Simulation summary

* Te–Xe pair (neutral atoms, isolated), pair potential normalized to the Coulomb repulsion of the bare nuclei, lowest electronic state obtained: scalar-relativistic r2SCAN (remark: not checked against measurements) screening function φ(0.8 Å) 0.0159, screening function φ(0.9 Å) 0.0115, screening function φ(1 Å) 0.00830, screening function φ(1.1 Å) 0.00609, screening function φ(1.2 Å) 0.00455, screening function φ(1.3 Å) 0.00345
* O–Rb pair (neutral atoms, isolated), pair potential normalized to the Coulomb repulsion of the bare nuclei, lowest electronic state obtained: scalar-relativistic r2SCAN (remark: not checked against measurements) screening function φ(0.45 Å) 0.0896, screening function φ(0.5 Å) 0.0740, screening function φ(0.6 Å) 0.0518, screening function φ(0.7 Å) 0.0360, screening function φ(0.8 Å) 0.0241, screening function φ(0.9 Å) 0.0158
* Tc–Cs pair (neutral atoms, isolated), pair potential normalized to the Coulomb repulsion of the bare nuclei, lowest electronic state obtained: scalar-relativistic r2SCAN (remark: not checked against measurements; r2SCAN's free Tc atom has a configuration that isn't the lowest in CCSD(T)) screening function φ(1.1 Å) 0.00576, screening function φ(1.2 Å) 0.00415, screening function φ(1.3 Å) 0.00297, screening function φ(1.4 Å) 0.00210, screening function φ(1.5 Å) 0.00147, screening function φ(1.6 Å) 0.00102
* an isolated pair of neutral Lu and Ir atoms, lowest electronic state found, the interaction energy over the bare nuclei's repulsion: scalar-relativistic r2SCAN (remark: not checked against measurements) screening function φ(0.45 Å) 0.0414, screening function φ(0.5 Å) 0.0323, screening function φ(0.6 Å) 0.0196, screening function φ(0.7 Å) 0.0123, screening function φ(0.8 Å) 0.00795, screening function φ(0.9 Å) 0.00516
* Mg–Kr pair (neutral atoms, isolated), pair potential normalized to the Coulomb repulsion of the bare nuclei, lowest electronic state obtained: scalar-relativistic r2SCAN (remark: not checked against measurements) screening function φ(3 Å) 0.000136, screening function φ(3.25 Å) 8.03e-05, screening function φ(3.5 Å) 4.41e-05, screening function φ(3.75 Å) 2.18e-05
* Al–Bi pair (neutral atoms, isolated), pair potential normalized to the Coulomb repulsion of the bare nuclei, lowest electronic state obtained: scalar-relativistic r2SCAN (remark: not checked against measurements) screening function φ(0.6 Å) 0.0354, screening function φ(0.7 Å) 0.0251, screening function φ(0.8 Å) 0.0178, screening function φ(0.9 Å) 0.0125
* Ne–Pt pair (neutral atoms, isolated), pair potential normalized to the Coulomb repulsion of the bare nuclei, lowest electronic state obtained: scalar-relativistic r2SCAN (remark: not checked against measurements; lacks spin-orbit coupling, which matters here) screening function φ(2.6 Å) 1.54e-05, screening function φ(2.8 Å) 5.67e-06
* N–Ne pair (neutral atoms, isolated), pair potential normalized to the Coulomb repulsion of the bare nuclei, lowest electronic state obtained: scalar-relativistic r2SCAN (remark: not checked against measurements) screening function φ(1.3 Å) 0.00755, screening function φ(1.4 Å) 0.00666, screening function φ(1.5 Å) 0.00590, screening function φ(1.6 Å) 0.00431, screening function φ(1.8 Å) 0.00223, screening function φ(2 Å) 0.00111